Calculated properties

Compound	Theory	Remark	ΔH_rxn at 298 K [kJ mol⁻¹]	ΔGr at 1 bar and 100 °C [kJ mol⁻¹]	ΔGr at 1 bar and 200 °C [kJ mol⁻¹]	ΔGr at 1 bar and 300 °C [kJ mol⁻¹]	ΔGr at 1 bar and 400 °C [kJ mol⁻¹]
protonolysis reaction Sc(CH₃O)Cl₂(g) + CH₃OH(g) → Sc(CH₃O)₂Cl(g) + HCl(g)	ωB97M-V//ωB97X-D3(BJ)	this method missed its lab check on transition metals' reaction enthalpies	28.4	32.7	34.3	35.9	37.4